{"compound": "breakup of surface-bound CCHCO into adsorbed CHC and CO fragments on the (111) face of iridium already carrying 4.8 CH3C per square nanometer", "system": "supercell area of 1.03 nm²", "method": "rev-vdW-DF2", "remark": "not checked against measurements", "reaction energy with each species adsorbed separately [eV]": -0.01}
{"compound": "amorphous HfO2 with 6.7 OH per 100 Å² of surface", "system": "reaction O-H* + Hf(NO3)4 → O-Hf(NO3)3* + HNO3, surface cell area 1.19 nm²", "method": "HSE06-D3(BJ)//r²SCAN+rVV10", "remark": "not checked against measurements; one patch of a glass that a learned potential made", "ΔE_rxn (separated reactants → adsorbed products) [eV]": -1.69, "ΔE_rxn (separated reactants → separated products) [eV]": -1.43, "desorption energy of the gaseous by-product [eV]": 0.26}
{"compound": "bond-breaking step that turns adsorbed CHCHCCH into adsorbed CHCHCC plus hydrogen adatom on Co/Si-terminated CoSi2(110)", "method": "optB88-vdW//rev-vdW-DF2", "remark": "not checked against measurements", "reaction energy with each species adsorbed separately [eV]": 0.98}
{"compound": "the reaction CH2OH* → CHOH* + H* on Mo/N-terminated β-Mo2N(001)", "method": "r²SCAN+rVV10//rev-vdW-DF2", "remark": "not checked against measurements; the program warned about an electronic state", "reaction energy with each species adsorbed separately [eV]": 0.14}
{"compound": "elementary step CFCOH* + * → CFCO* + H* on Ru(0001)", "method": "optB88-vdW//rev-vdW-DF2", "remark": "not checked against measurements", "reaction energy with each species adsorbed separately [eV]": -0.16}
{"compound": "amorphous SiO2 with 4.1 OH per nm²", "system": "reaction O-H* + HfCl4 → O-HfCl3* + HCl at a full inhibitor layer of 2,2,6,6-tetramethyl-3,5-heptanedione (enol) (bound by Hthd + OH* → C11H19O2* + H2O; 1.4 per nm²), 1.45 nm² cell", "method": "HSE06-D3(BJ)//r²SCAN+rVV10", "remark": "not checked against measurements; one patch of a glass that a learned potential made; the reference layer relaxed to a lower form; the slab has a lower form", "ΔE_rxn (separated reactants → adsorbed products) [eV]": -0.60, "ΔE_rxn (separated reactants → separated products) [eV]": -0.78}
{"compound": "Cl transfer from TiCpCl3* to AlI3* to form TiCpCl2* and AlClI3* on Al-terminated Al3Ti(110)", "method": "rev-vdW-DF2", "remark": "this method puts whole depositions too far uphill; a bond is so stretched that an adsorbate may be little more than its pieces", "reaction energy with each species adsorbed separately [eV]": -0.27}
{"compound": "elementary step Al(CH3)2I* + * → Al(CH3)2* + I* on Cu(111)", "method": "rev-vdW-DF2", "remark": "this method puts whole depositions too far uphill", "reaction energy with each species adsorbed separately [eV]": 0.11}
{"compound": "elementary step MoO2Cl2* + * → MoOCl2* + O* on Mo(111)", "method": "r²SCAN+rVV10//rev-vdW-DF2", "remark": "this method puts whole depositions too far uphill", "reaction energy with each species adsorbed separately [eV]": -0.16}
{"compound": "the reaction cyclo[CH(O)CHCH2CH2CHCH]* → cyclo[CH(O)CHCH2CHCHCH]* + H* on Rh(211)", "method": "rev-vdW-DF2", "remark": "not checked against measurements", "reaction energy with each species adsorbed separately [eV]": -0.55}
{"compound": "a-Si3N4 with an areal density of 4.3 per nm² for NH2 and 4.3 per nm² for NH", "system": "reaction N-H* + SiMe2Cl2 → N-SiMe2Cl* + HCl (SiMe2Cl2 = dichlorodimethylsilane), surface cell area 1.16 nm²", "method": "ωB97M-V//r²SCAN+rVV10", "remark": "not checked against measurements; its edge-sharing tetrahedra may be unusually reactive; one patch of a glass that a learned potential made; other bonds change too; the slab has a lower form", "ΔE_rxn (separated reactants → separated products) [eV]": -0.32}
{"compound": "loss of one F atom from adsorbed SiFCH₃ to the surface, forming SiCH₃* and F*, on Si-terminated TiSi₂ (C54) (111)", "method": "rev-vdW-DF2", "remark": "not checked against measurements", "reaction energy with each species adsorbed separately [eV]": 0.27}
{"compound": "elementary step WCl6* + * → WCl5* + Cl* on W(110)", "method": "optB88-vdW//rev-vdW-DF2", "remark": "this method puts whole depositions too far uphill", "reaction energy with each species adsorbed separately [eV]": -3.73}
{"compound": "clean Si(001)-2×1", "system": "reaction SnH4(g) → SnH3* + H* (dissociative adsorption) at neighbouring atoms of two dimers in one row (bare Ge and bare Ge), 2.36 nm² cell", "method": "RPBE//r²SCAN+rVV10", "remark": "not checked against measurements; a state with two lone dangling bonds may have a lower, spin-polarized form", "reaction energy from separated reactants to product [eV]": -0.96}
{"compound": "Me-amd* + SiI3* formation from SiI3N(C(CH3)(NCH3))(CH3)* on (110)-oriented, Ru/Si-terminated RuSi in its CsCl-type phase", "system": "Me-amd: N,N'-dimethylacetamidinate", "method": "RPBE//rev-vdW-DF2", "remark": "not checked against measurements; a lower, chelated state may have been missed", "reaction energy with each species adsorbed separately [eV]": -2.01}
{"compound": "otherwise clean Si(001)-(2×1) surface", "system": "reaction PH2* → PH* + H* (decomposition of an adsorbed fragment; the group's H moves to a surface Si atom that is two bonds from its site, and its P atom bonds to a surface Si atom that is two bonds from its site) at the two atoms of one dimer (Si-PH2 and Si-H), 2.36 nm² supercell", "method": "r²SCAN+rVV10", "remark": "not checked against measurements; a bare dimer is flat rather than buckled in some state; its electronic state is in doubt", "net energy change on reaction, ΔE [eV]": -0.39}